Simulation summary

- bare Ru(0001) as against amorphous SiO$_{2}$ with 4.1 × 10¹⁴ OH/cm², initial uptake of bis(cyclopentadienyl)ruthenium after the inhibitor 3-hexyne (100 Pa; a full layer wherever it stays), P$_{prec}$ = 10 Pa: transition-state theory on optB88-vdW//r2SCAN+rVV10 (no better than guessing on published processes) (remark: r2SCAN+rVV10 missed its lab check on sticking probabilities; first steps on ideal surfaces, not a film's selectivity; one patch of a glass that a learned potential made; the slab has a lower form; this approach missed its lab check on selectivity; uptake on Ru(0001) is rough) log10 of the relative uptake rate on Ru(0001) versus SiO$_{2}$ at 150 °C -16.2, log10 of the relative uptake rate on Ru(0001) versus SiO$_{2}$ at 250 °C -14.0, log10 of the relative uptake rate on Ru(0001) versus SiO$_{2}$ at 350 °C -12.5